Hf₂NbS₂Te₄ (P3m1, #156), Sb_S defect (next to 3 Hf), 1 in 8
functional: PBE+D3(BJ)
density of states within about 0.4 eV of the Fermi level: 0.467 states/eV per atom

C14 Co₂Ta (P6₃/mmc, #194), Fe_Co defect (site 2 of 2), 12.5% Fe
functional: r²SCAN
density of states within about 0.4 eV of the Fermi level: 1.210 states/eV per atom
spin polarisation near the Fermi level: -16.97 %
net spin moment of the cell: 6.936 μB
largest spin moment on one atom: 2.334 μB

TaW3C4 (Pmm2), Se substituting for C (next to 2 Ta and 4 W), 1 in 16
functional: GGA-PBEsol
density of states within about 0.4 eV of the Fermi level: 0.253 states/eV per atom

NbTi₂TaO₈ (Pmmm, #47)
functional: LAK
density of states within about 0.4 eV of the Fermi level: 0.388 states/eV per atom
spin polarisation near the Fermi level: 68.36 %
largest spin moment on one atom: 0.646 μB

WMo3N4 (P-6m2), neutral H interstitial, 32-atom cell
functional: GGA-PBE
density of states within about 0.4 eV of the Fermi level: 0.403 states/eV per atom

Nb₂Hf₃C₅ (C2/m, #12), B_C defect (site 3 of 3), 1 in 15
functional: GGA-PBEsol
remark: doubtful: it relaxed to a cell whose proportions differ from the given one's by over 8%
density of states within about 0.4 eV of the Fermi level: 0.275 states/eV per atom

half-Heusler SnAuMg, V_Sn× defect, 24-atom cell
functional: r2SCAN+rVV10
remark: doubtful
density of states within about 0.4 eV of the Fermi level: 0.334 states/eV per atom

MoW₃ (R3̄m, #166), Cr_Mo defect, under +1% of biaxial strain in the (0001) plane ({111} on the underlying cubic axes), 20% Cr
functional: PW91
density of states within about 0.4 eV of the Fermi level: 0.563 states/eV per atom

V3Si (P42/mmc), under +1.5% of biaxial strain in the (001) plane
functional: GGA-PBEsol
remark: doubtful
density of states within about 0.4 eV of the Fermi level: 1.121 states/eV per atom

Ni₃PtSi₄ (Pm, #6)
functional: GGA-PBEsol
density of states within about 0.4 eV of the Fermi level: 0.283 states/eV per atom

MoW₃N₄ (P3m1, #156), Bᵢ× defect, 32-atom cell
functional: WC
density of states within about 0.4 eV of the Fermi level: 0.578 states/eV per atom

NbTaS₂Te₂ (P6̄m2, #187), Nbᵢ× defect, 24-atom cell
functional: GGA-PBE
remark: doubtful
density of states within about 0.4 eV of the Fermi level: 0.529 states/eV per atom

RuBiO₃ (R3c, #161), Bi_Ru× defect, 30-atom cell
functional: GGA-PBE
density of states within about 0.4 eV of the Fermi level: 0.432 states/eV per atom

Al₈Cu₂PtIr (P422, #89)
functional: PW91
density of states within about 0.4 eV of the Fermi level: 0.394 states/eV per atom

CoNi3Si8 (Pm-3m), Au substituting for Ni, 1 in 6
functional: GGA-PBEsol
density of states within about 0.4 eV of the Fermi level: 0.256 states/eV per atom

TiVO4 (Cmmm)
functional: GGA-PBE
density of states within about 0.4 eV of the Fermi level: 0.432 states/eV per atom
spin polarisation near the Fermi level: 92.91 %
largest spin moment on one atom: 0.952 μB